crystal & symmetry & system & theory & margin from the conduction edge up to the lowest empty d level by G0W0 from HSE06 [eV] \\
\hline
vanadium sulfide (VS) & P63/mmc & - & spin-polarised G₀W₀@HSE06 & 0.00 \\
lithium copper oxide (LiCuO2) & Fd-3m & start: HSE06 & spin-polarised G₀W₀@HSE06 & 0.00 \\
iron scandium vanadium oxide (Fe2ScVO6) & R3 & start: HSE06 & spin-polarised G₀W₀@HSE06 & 0.00 \\
lithium niobium oxide (Li4NbO5) & P-1 & start: HSE06 & spin-polarised G₀W₀@HSE06 & 3.64 \\
iron aluminum vanadium oxide (Fe2AlVO6) & R3 & - & spin-polarised G₀W₀@HSE06 & 0.00 \\
magnesium nickel iron oxide (Mg6Ni3Fe2O12) & C2/m & start: HSE06 & spin-polarised G₀W₀@HSE06 & 0.00 \\
iron aluminum vanadium oxide (FeAl2VO6) & R3 & start: HSE06 & spin-polarised G₀W₀@HSE06 & 0.00 \\
FeMoO3 & R-3 & start: HSE06 & spin-polarised G₀W₀@HSE06 & 0.00 \\
rhombohedral FeF3 & - & start: HSE06 & spin-polarised G₀W₀@HSE06 & 0.00 \\
iron vanadium oxide (FeVO3) & P21/c & start: HSE06 & spin-polarised G₀W₀@HSE06 & 0.00 \\
rubidium iron oxide (Rb2Fe2O3) & Cm & start: HSE06 & spin-polarised G₀W₀@HSE06 & 1.14 \\
low-temperature orthorhombic La2CuO4 & - & - & spin-polarised G₀W₀@HSE06 & 0.05 \\
Ti3VO8 & C222 & - & spin-polarised G₀W₀@HSE06 & 0.00 \\
MgInMoO4 & Imma & start: HSE06 & spin-polarised G₀W₀@HSE06 & 1.93 \\
monoclinic YNiO3 & - & start: HSE06 & spin-polarised G₀W₀@HSE06 & 0.00 \\
barium nickel oxide (BaNi4O8) & R-3m & - & spin-polarised G₀W₀@HSE06 & 0.00 \\